DFT results

We ran DFT (r2SCAN) on an In atom (bonded to 5 O; 3.53 Å from the defect) at an O vacancy holding one H (charge -1; as H on metal; the missing O was bonded to 2 In and 1 Zn; nearest metals In at 1.8 Å, In at 1.9 Å, Zn at 2.2 Å, Ga at 3.3 Å and Zn at 3.5 Å) in a-InGaZnO4 obtained at a quenching rate of 3 K ps⁻¹ (remark: not checked against measurements; a learned potential made the glass; it may ionize in a larger cell; metals trap two of the electrons, and in HSE06 such forms are almost never as stable as charge +1; without the cell's charged background, about 0.2 eV higher per unit of positive charge; with the core hole its sign may differ) and found that its initial-state In 1s binding-energy shift (relative to its element's mean in the defect-free film) is -0.12 eV and its initial-state In 1s binding-energy shift (relative to the same atom without the defect) is -0.10 eV.
When aqueous [WF(OH)5]²⁻ (octahedral, triplet) is calculated with ωB97M-V/SMD//B3LYP-D4 with no outer waters, the HOMO energy is -6.270 eV, the LUMO energy (may be a diffuse state) is 0.940 eV, the continuum solvation energy is -919.7 kJ/mol and the dipole moment (about the center of mass) is 4.69 D.
When a Zn atom (bonded to 5 O; to 4 O without the defect; 3.19 Å from the defect) at an O vacancy with one H 2.5 Å away (charge -1; as H on metal; the missing O was bonded to 3 In and 1 Ga; the metals nearest to the vacant site are Ga at 1.6 Å, In at 2.1 Å, In at 2.2 Å, In at 2.4 Å and In at 3.6 Å) in amorphous In-Ga-Zn oxide (In:Ga:Zn = 10:1:1) is calculated with DFT (r2SCAN) (remark: not checked against measurements; a learned potential made the glass; the structure isn't a minimum in HSE06; metals trap two of the electrons, and in HSE06 such forms are almost never as stable as charge +1; without the cell's charged background, about 0.2 eV higher per unit of positive charge; with the core hole its sign may differ), the initial-state Zn 1s binding-energy shift (relative to its element's mean in the defect-free film) is -0.09 eV and the initial-state Zn 1s binding-energy shift (relative to the same atom without the defect) is -0.12 eV.
We ran DFT (PBEsol) on anatase TiO2 with 1 In for Ti and 1 P for Ti in 16 formula units (lowest arrangement found, stress-free, space group Pm, the ideal anatase cell's axes a ≤ b, single domain at 0 K and fixed strain) (remark: the same calculation in r2SCAN+rVV10 missed its lab check; the cell is polar, so this may be a frozen ferroelectric's response) and found that its mean static permittivity is 58.3, its static permittivity along a is 91.6, its static permittivity along b is 58.8 and its static permittivity along c is 24.4.
We ran DFT (r2SCAN) on silicon [P63/mmc, #194] (hexagonal-diamond structure, in tension along [10-10], other stresses relaxed) and found that its transverse strain (perpendicular to the load and to [-12-10], at 1% tensile strain) is -0.1 %, its transverse strain (perpendicular to the load and to [-12-10], at 2.5% tensile strain) is -0.3 %, its transverse strain (perpendicular to the load and to [-12-10], at 5% tensile strain) is -0.6 %, its transverse strain (perpendicular to the load and to [-12-10], at 7.5% tensile strain) is -0.9 %, its transverse strain (perpendicular to the load and to [-12-10], at 10% tensile strain) is -1.1 % and its transverse strain (perpendicular to the load and to [-12-10], at 12.5% tensile strain) is -1.5 %.
When the reaction Ir(EtCp)(cod)* + O* → Ir(cyclo[C(CHCH3)CHCHCHCH])(cod)* + OH* on Ir(211) (cod: 1,5-cyclooctadiene) is calculated with rev-vdW-DF2 (remark: this method missed its lab check; an adsorbate's ring lies on the surface, and has nearly left its metal; a lower path, on which other bonds change too, may exist; the barrier may be far too high, as the path may not begin at the reactant's lowest pose), the activation barrier from the separately adsorbed reactants is 1.80 eV.
When a single In adatom on Rh(111) is calculated with transition-state theory on r2SCAN+rVV10 with PBEsol's prefactor (remark: this method missed its lab check on barriers; the slab's magnetism may be an artefact; only a scale, as the barrier is under 3 kT), the rate per path of hopping in the easiest direction (100 °C) is 9.9e+10 s⁻¹, the rate per path of hopping in the easiest direction (250 °C) is 2.1e+11 s⁻¹ and the rate per path of hopping in the easiest direction (400 °C) is 3.1e+11 s⁻¹.
We ran r2SCAN molecular dynamics on a recoil event initiated on the magnesium sublattice of magnesia [Fm-3m, #225] (bonded to 6 O, 184-atom cell at 0 K, kicked along [-1 -0.88 -0.23], 42° from pointing at a bonded neighbour, on a line that passes 0.6 Å from the Mg atom 2.9 Å ahead, one trajectory after a recoil of 74 eV) (remark: may depend on the cell's size, as an interstitial ended nearer an image of its vacancy) and found that its number of vacant Mg sites left is 1, its number of vacant O sites left is 0.00, its number of atoms left out of place (interstitial, shifted or on another element's site) is 1, its number of atoms that took a like atom's site is 2 and its final distance of the struck atom from its site is 2.9 Å.
We ran r2SCAN-D4/SMD//B3LYP-D4 on the wet-etch step in which aqueous NH2O⁻ breaks the Ge-Si bond of the SiGe cluster model GeH3-SiH3 (3 further explicit waters, etchant at 1 mol/L, direct path with no adduct) (remark: this method missed its lab check; ωB97M-V's barriers for Ge and SiGe are far above those from measured etch rates) and found that its Gibbs energy barrier at 25 °C (largest rise from the reactants or any minimum reached first) is 116.9 kJ/mol and its log10 of the Eyring rate per bond in s⁻¹ (25 °C, 1 mol/L of etchant) is -7.7.
When a free-standing (001) slab of antipolar orthorhombic (Pbca) ZrO2 with 6 cation layers (indexed on a 10.1 × 5.3 × 5.1 Å cell, with 2 × (O replaced by NH) on each face per 53 Å² cell) is calculated with LDA on r2SCAN+rVV10 geometries (remark: not checked against measurements; sensitive to the arrangement of H), the magnitude of the difference between its faces' vacuum levels is 0.00 eV.
When HCHO* → HCO* + H* on Cp-precovered Ru(0001) (1.9 Cp/nm²) (1.59 nm² cell) is calculated with RPBE//rev-vdW-DF2 (remark: any barrier to entering the layer is left out; a reactant or product has no intact minimum), the energy of the transition state relative to the gas-phase reactant is -0.37 eV.
We ran HISS + one-dimensional multiphonon theory with HSE06 coupling on the N_O–H_i complex in bixbyite indium(III) oxide (net spin 1 μB at charge +1 and 0 μB at charge 0, in a metastable form at charge +1) (remark: one charge is never the lowest (negative U); other routes probably dominate; depends on where the coupling is taken; such values missed their lab check badly, and real capture can be far faster) and found that its direct multiphonon capture cross-section at 300 K (electron capture at charge +1) is 8.8e-18 cm².
We ran PBEsol ΔSCF on r2SCAN+rVV10 geometries on a Cl atom (bonded to Zr) of intact adsorbed ZrCl4 on clean anatase TiO2(101) (coverage 0.86 per nm²) (remark: not checked against measurements) and found that its core-level Cl 2p3/2 binding-energy shift (relative to Cl bonded to Zr in gaseous ZrCl4) is -2.52 eV.
We ran r2SCAN+rVV10 on the reaction C2H4(g) → C2H4* (addition to dangling bonds; one C atom bonds to each site) at the two atoms of one dimer (bare C and bare C) on otherwise H-passivated diamond(001)-2×1 (1.01 nm² cell) and found that its zero-point correction to the activation barrier (from the adsorbed state) is -0.02 eV, its zero-point correction to the transition-state energy (relative to the separated reactants) is 0.02 eV, its zero-point correction to the adsorption energy before reaction is 0.03 eV and its zero-point correction to the reaction energy (from the separated reactants to the product) is 0.19 eV.
We ran r2SCAN on r2SCAN+rVV10 geometries on a C atom (bonded to 3 H and N; C-N 1.44 Å) of intact adsorbed Al(NMe2)3 on Si-terminated bare CoSi2(111) surface (outermost trilayer Si-Co-Si) (coverage 0.91 per nm²) (remark: the hole is probably overscreened in this small cell) and found that its Bader charge of C (with the core hole, counting its charge) is -0.74 e and its adsorbate's gain of Bader electrons with the core hole (which overstates the charge transfer) is 0.38.
When Mg on Si's site next to Sn on Si's site in alpha-quartz SiO2 [P3221] (in its lowest form at each charge) is calculated with HSEsol (remark: not checked against measurements), the relaxation volume (charge -2, Fermi level at the valence band top) is 26.0 Å³, the relaxation volume (charge -2, Fermi level at the conduction band bottom) is -7.4 Å³, the slope of the formation energy with tensile biaxial strain in the (001) plane (charge -2, Fermi level at the valence band top) is -122 meV/%, the slope of the formation energy with tensile strain under uniaxial stress along [100] (charge -2, Fermi level at the valence band top, minimum over orientations) is -85 meV/% and the slope of the formation energy with tensile strain under uniaxial stress along [100] (charge -2, Fermi level at the valence band top, maximum over orientations) is -38 meV/%.
We ran r2SCAN on HSE06 geometries on W on Ga's site in β-Ga2O3 [C2/m] (charge 0, spin 3/2, on the Ga site with 6 O at a mean 2.00 Å, about Cs symmetry, nucleus: Ga with 4 O at 1.83 to 1.86 Å, 3.36 Å from the atom with the most spin, mean of 2 alike) (remark: the isotropic part lacks core polarization; in a test radical the isotropic part was over 25% off the all-electron value) and found that its isotropic ⁶⁹Ga hyperfine coupling a is 33.4 MHz and its axial ⁶⁹Ga hyperfine coupling b (A∥ = a + 2b) is 0.88 MHz.
When the reactant adduct in the vapor-phase ligand-exchange step PtCl2(CO)2 + Al(C2H5)3 → Pt(C2H5)Cl(CO)2 + Al(C2H5)2Cl (singlet) is calculated with r2SCAN-D4//ωB97X-D3(BJ) (remark: not checked against measurements), the enthalpy at 298 K relative to the separated reactants is -49.8 kJ/mol.
When the recoil ejection of N from the surface of initially clean Mo(110) surface with N at a coverage of 3.6 × 10¹⁴ cm⁻² (kick along the outward normal to the N atom, which has 3 N-Mo bonds to the surface and is outermost, 0.84 nm² cell at 0 K) is calculated with r2SCAN+rVV10 on r2SCAN geometries (remark: the same calculation in r2SCAN missed its lab check on differences between elements' cohesive energies), the frozen-atom removal energy (to take neutral N far away with every atom frozen) is 7.03 eV.
When a Si dangling bond (backed by two Si and one O) with added H near the interface of SiO2 on Si(001) under 1.5% biaxial tension (0.8 Å into the Si from interface 2) is calculated with DFT (r2SCAN) (remark: one site in one model; a lower structure may be missing; the same calculation in HSE06 missed its lab check), the binding energy (positive if bound) relative to a free H atom (charge 0 before and after) is 3.40 eV, the binding energy (positive if bound) relative to a free H atom (Fermi level at the VBM of Si) is 3.22 eV, the binding energy (positive if bound) relative to a free H atom (Fermi level at mid-gap of Si) is 3.40 eV and the binding energy (positive if bound) relative to a free H atom (Fermi level at the CBM of Si) is 3.40 eV.
We ran LAK on r2SCAN geometries on an O atom (neighbours Zn at 1.91 Å (which has 4 O), Zn at 1.98 Å (4 O), Zn at 2.01 Å (4 O), Zn at 2.20 Å (4 O); 2.67 Å from the defect) at interstitial H (charge -1; as H on metal; nearest metals Zn at 1.6 Å, Zn at 2.4 Å, Zn at 2.4 Å, Zn at 2.7 Å and Zn at 3.2 Å) in amorphous oxide of In and Zn in the atomic ratio 1:3 (remark: such values missed their lab check; a learned potential made the glass; usually not the lowest form at this charge; includes a lasting rearrangement of the glass) and found that its quadrupole coupling C_Q of ¹⁷O is -1.95 MHz and its field-gradient asymmetry η is 0.28.
When the nearest metal to an H on metal at an O vacancy holding one H (charge -1; with two electrons trapped on metals) in amorphous phase of In-Ga-Zn-O with 2:3:1 cation stoichiometry is calculated with HSE06 ΔSCF on r2SCAN geometries (remark: not checked against measurements; a learned potential made the glass; without the cell's charged background, about 0.2 eV higher per unit of positive charge; most sites may ionize in a larger cell; some sites aren't minima in HSE06; some sites include a lasting rearrangement of the glass; most sites are probably less stable than at charge +1), the core-level Ga 2p binding-energy shift (relative to its element's mean in the defect-free film, mean over 21 sites where that is Ga) is -0.20 eV, the core-level Ga 2p binding-energy shift (relative to its element's mean in the defect-free film, lowest of 21 sites where that is Ga) is -0.73 eV, the core-level Ga 2p binding-energy shift (relative to its element's mean in the defect-free film, highest of 21 sites where that is Ga) is 0.32 eV, the core-level Ga 2p binding-energy shift (relative to its element's mean in the defect-free film, mean over the 11 sites where it's bonded to 3 O and 1 H) is -0.01 eV and the core-level Ga 2p binding-energy shift (relative to its element's mean in the defect-free film, mean over the 10 sites where it's bonded to 4 O and 1 H) is -0.41 eV.
We ran r2SCAN with a full core hole on an O atom (neighbours Zn at 1.86 Å (which has 3 O), Zn at 1.95 Å (4 O), Zn at 1.96 Å (4 O), Zn at 2.08 Å (4 O)) in amorphous Ga-Zn oxide (Ga:Zn = 1:2) (defect-free, quenched sample 6, 1 eV broadening, energy scale calibrated to ZnO's measured peak) (remark: such values missed their lab check; a learned potential made the glass) and found that its onset of the O K-edge absorption (where the cross-section reaches 0.25 Mb) is 532.18 eV, its centroid of the O K-edge absorption (over 528 to 548 eV) is 538.69 eV, its peak energy of the O K-edge absorption (1st of 2 peaks) is 535.4 eV and its peak energy of the O K-edge absorption (2nd of 2 peaks) is 544.8 eV.
We ran optB88-vdW//rev-vdW-DF2 on the reaction Ru(chd)(CO)3* → Ru(chd)(CO)2* + CO* on Al-terminated RuAl(100) precovered with 14.9 Al per nm² (1.61 nm² cell, chd: 1,3-cyclohexadiene) (remark: the same calculation in rev-vdW-DF2 missed its lab check on clean surfaces' barriers; the saddle has no imaginary mode on a rigid slab; the layer is metastable) and found that its energy of the transition state relative to the gas-phase reactant is -1.08 eV.
When the band of the skeletal bend at Mo bonded to three Cl and three O (mixed with the skeletal bend at Hf bonded to Cl and six O; one mode per cell) at the reacting site after the step O-H* + MoOCl4 → O-MoOCl3* + HCl on (-111) facet of monoclinic HfO2 hydroxylated to 2.3 terminal and 2.3 bridging OH sites per nm² (1.3 nm² cell) is calculated with DFT (PBEsol) (remark: not checked against measurements; other bonds also changed, which the equation doesn't show; the product may have lower forms), the infrared intensity (per cell, field normal to the surface) is 0.7 km/mol.
When the Fe_Al defect in aluminum antimonide [F-43m, #216] (charge -1, 4 unpaired electrons, no free-carrier scattering, 1e20 defects/cm³) is calculated with r2SCAN + T-matrix and Boltzmann transport (remark: this method missed its lab check on dopants that give free carriers; the defect's scattering is probably a little low; leaves out scattering by the defect's spin or reorientation), the lattice thermal conductivity at 300 K (with only the defect's force-constant change) is 35.8 W/(m K).
We ran HSE06 ΔSCF on r2SCAN geometries on a Ga atom (with a share of the trapped electrons; neighbours O at 1.87, 1.89 and 2.09 Å; nearest metal Zn at 2.47 Å; 1.49 Å from the defect) at an O vacancy (charge 0; the missing O was bonded to 1 In, 2 Ga and 1 Zn; nearest metals Ga at 1.5 Å, Zn at 1.7 Å, Ga at 2.3 Å, In at 2.3 Å and Ga at 3.5 Å) in amorphous phase of In-Ga-Zn-O with 1:4:1 cation stoichiometry (remark: not checked against measurements; a learned potential made the glass) and found that its core-level Ga 2p binding-energy shift (relative to its element's mean in the defect-free film) is -0.72 eV.
We ran DFT (r2SCAN) on an O atom (bonded to 2 Ga and 2 Zn at 1.82 to 2.24 Å) in amorphous oxide of Ga and Zn in the atomic ratio 5:1 (defect-free, quenched sample 4) (remark: such values missed their lab check; a learned potential made the glass) and found that its quadrupole coupling C_Q of ¹⁷O is 2.72 MHz and its field-gradient asymmetry η is 0.34.
We ran LAK on r2SCAN geometries on an O atom (bonded to 2 In and 1 Ga; 3.42 Å from the defect) at interstitial H (charge +1; as a hydroxyl; nearest metals Ga at 2.3 Å, In at 2.4 Å, In at 2.6 Å, Ga at 2.7 Å and In at 2.9 Å) in amorphous oxide of In and Ga in the atomic ratio 1:2 (remark: such values missed their lab check; a learned potential made the glass) and found that its quadrupole coupling C_Q of ¹⁷O is 4.40 MHz.
When the Cl_O–Si_Al complex in alpha-aluminum oxide (charge -1, spin 1/2, about C1 symmetry, nucleus: Cl with 3 Al at 2.13 to 2.22 Å, part of the defect, 2.71 Å from the atom with the most spin) is calculated with DD-PBE0 on HSE06 geometries (remark: the isotropic part lacks core polarization), the isotropic ³⁵Cl hyperfine coupling a is 45.5 MHz and the axial ³⁵Cl hyperfine coupling b (A∥ = a + 2b) is 4.54 MHz.
We ran LAK on r2SCAN geometries on an O atom (bonded to 4 Zn; 3.55 Å from the defect) at an O vacancy (charge 0; the missing O was bonded to 1 Ga and 3 Zn; nearest metals Zn at 1.6 Å, Ga at 1.6 Å, Zn at 2.4 Å, Zn at 2.4 Å and Ga at 3.2 Å) in amorphous oxide of Ga and Zn in the atomic ratio 1:5 (remark: such values missed their lab check; a learned potential made the glass) and found that its quadrupole coupling C_Q of ¹⁷O is 1.95 MHz.
We ran r2SCAN on HSE06 geometries on the Co_i defect in cubic gallium(III) arsenide (charge +1, spin 1, about Td symmetry, nucleus: As with 4 Ga at 2.47 to 2.49 Å and 1 Co at 2.83 Å, 2.83 Å from the atom with the most spin, mean of 6 alike) (remark: the isotropic part lacks core polarization; in a test radical the isotropic part was over 25% off the all-electron value) and found that its isotropic ⁷⁵As hyperfine coupling a is 38.8 MHz and its axial ⁷⁵As hyperfine coupling b (A∥ = a + 2b) is 2.85 MHz.